First-principles data

At the r²SCAN level, TaRh2Zn in I4/mmm shows a C_abs/V of a small sphere in water (400–700 nm) of 9.5 μm²/μm³ and a C_abs/V of a small sphere in water (700–1350 nm) of 4.6 μm²/μm³.

At the r²SCAN level, Ba₂Mg₆Au₃ in #189 shows a C_abs/V of a small sphere in water (400–700 nm) of 32 μm²/μm³ and a C_abs/V of a small sphere in water (700–1350 nm) of 3.4 μm²/μm³.

At the r²SCAN level, YAuAl₄Si₂ in #166 shows a C_abs/V of a small sphere in water (400–700 nm) of 11 μm²/μm³ and a C_abs/V of a small sphere in water (700–1350 nm) of 6.4 μm²/μm³.

According to r²SCAN, TaNb₄Au in #10 has a C_abs/V of a small sphere in water (400–700 nm) of 13 μm²/μm³ and a C_abs/V of a small sphere in water (700–1350 nm) of 3.3 μm²/μm³.

At the r²SCAN level, Ba₃Zn₃Ge₂ in #63 shows a C_abs/V of a small sphere in water (400–700 nm) of 19 μm²/μm³ and a C_abs/V of a small sphere in water (700–1350 nm) of 5.7 μm²/μm³.

According to r²SCAN, Zr₄As₃P in #166 has a C_abs/V of a small sphere in water (400–700 nm) of 17 μm²/μm³ and a C_abs/V of a small sphere in water (700–1350 nm) of 8.4 μm²/μm³.

At the r²SCAN level, Hf₂Zr₃ in #15 shows a C_abs/V of a small sphere in water (400–700 nm) of 11 μm²/μm³ and a C_abs/V of a small sphere in water (700–1350 nm) of 3.9 μm²/μm³.

At the r²SCAN level, SrTcPH in P4/nmm shows a C_abs/V of a small sphere in water (400–700 nm) of 15 μm²/μm³ and a C_abs/V of a small sphere in water (700–1350 nm) of 9.0 μm²/μm³.

According to r²SCAN, Rh₂CuSn₄ in #166 has a C_abs/V of a small sphere in water (400–700 nm) of 15 μm²/μm³ and a C_abs/V of a small sphere in water (700–1350 nm) of 6.1 μm²/μm³.

According to r²SCAN, Ru₂AlGe in #51 has a C_abs/V of a small sphere in water (400–700 nm) of 11 μm²/μm³ and a C_abs/V of a small sphere in water (700–1350 nm) of 14 μm²/μm³.

At the r²SCAN level, KNa₃Zn₂Ge₂ in #6 shows a C_abs/V of a small sphere in water (400–700 nm) of 12 μm²/μm³ and a C_abs/V of a small sphere in water (700–1350 nm) of 1.4 μm²/μm³.

According to r²SCAN, Sc₃PdSe in #63 has a C_abs/V of a small sphere in water (400–700 nm) of 20 μm²/μm³ and a C_abs/V of a small sphere in water (700–1350 nm) of 7.0 μm²/μm³.

At the r²SCAN level, Sr4PdPt in I41/amd shows a C_abs/V of a small sphere in water (400–700 nm) of 45 μm²/μm³ and a C_abs/V of a small sphere in water (700–1350 nm) of 5.4 μm²/μm³.

At the r²SCAN level, Ca₂MgPt₄Ge₃ in #115 shows a C_abs/V of a small sphere in water (400–700 nm) of 27 μm²/μm³ and a C_abs/V of a small sphere in water (700–1350 nm) of 6.5 μm²/μm³.

According to r²SCAN, Hf₂CoZn in #123 has a C_abs/V of a small sphere in water (400–700 nm) of 13 μm²/μm³ and a C_abs/V of a small sphere in water (700–1350 nm) of 5.1 μm²/μm³.

At the r²SCAN level, ZrVAl in P4mm shows a C_abs/V of a small sphere in water (400–700 nm) of 12 μm²/μm³ and a C_abs/V of a small sphere in water (700–1350 nm) of 4.3 μm²/μm³.